DFT results

According to v2-sregTM, NbVSr2O6 in C2/m (without spin polarization) has a density of states within about 0.4 eV of the Fermi energy of 0.373 states/eV per atom.

According to PBEsol, Sc2Sr3O7 in I4/mmm (under biaxial strain of +0.75% in the (001) plane) has a density of states within about 0.4 eV of the Fermi energy of 0.902 states/eV per atom, an elastic strain energy of 1.049 meV atom⁻¹ and an average in-plane stress (tensile positive) of 1.733 GPa.

At the HSE06 level, Ba2Mg4Au2ZnCd in P4mm (remark: doubtful) shows a density of states within about 0.4 eV of the Fermi energy of 0.509 states/eV per atom.

At the r2SCAN level, CdCoRhTi in F-43m shows a density of states within about 0.4 eV of the Fermi energy of 0.389 states/eV per atom.